DFT results

Conduction-band electrons in Pt<sub>2</sub>AgSe<sub>3</sub> (space group P-3m1) was studied in r2SCAN + SOC (remark: The undoped crystal's own electrons and holes change the coefficient by 10 μV/K or more up to 10¹⁸ per cm³ at 300 K, up to 10¹⁹ at 600 K and up to 10²⁰ at 900 K, and the second set's often at heavier doping and lower temperature too. Those values hang on the gap, and on giving electrons and holes the same relaxation time. r2SCAN usually makes a gap too narrow. HSE06 gives these bands a gap of 0.55 eV), where its maximum power factor per unit relaxation time (PF/τ) for Seebeck magnitudes ≥ 100 μV/K at 300 K equals 21 ×10¹⁰ W/(m K² s). Within r2SCAN + SOC, holes in the valence band of ordered Mg<sub>0.5</sub>Hg<sub>0.5</sub>S (space group R3m) (remark: The undoped crystal's own electrons and holes change the coefficient by 10 μV/K or more up to 10¹⁸ per cm³ at 900 K, and the second set's often at heavier doping and lower temperature too. Those values hang on the gap, and on giving electrons and holes the same relaxation time. r2SCAN usually makes a gap too narrow. HSE06 gives these bands a gap of 1.68 eV) is found to have a S at carrier concentration 1e+18 cm⁻³ and T = 600 K of 675 uV/K, a S at carrier concentration 1e+19 cm⁻³ and T = 600 K of 477 uV/K, a S at carrier concentration 1e+20 cm⁻³ and T = 600 K of 282 uV/K and a S at carrier concentration 1e+21 cm⁻³ and T = 600 K of 104 uV/K. Within DFT (r2SCAN), La<sub>2</sub>GeO<sub>7</sub>C (space group P-1) is found to have a specific heat at constant volume at 298 K of 0.412 J/g·K. The Al 2p3/2 photoelectron line of ordered Ga<sub>0.75</sub>Al<sub>0.25</sub>N (space group Cm) was studied in hybrid DFT (HSE06), where its core-level binding energy referenced to the VBM equals 71.25 eV.